Simulation summary

| Crystal | Space group | System | Method | Theoretical band gap [eV] |
|---|---|---|---|---|
| monoclinic SnC2O4 (tin(II) oxalate) | C2/c, no. 15 | - | RS-DDH | 4.61 |
| monoclinic Ga2LaAg3O6 | C2/m, no. 12 | [100] axis strained uniaxially by -2% | r2SCANh+SOC | 2.14 |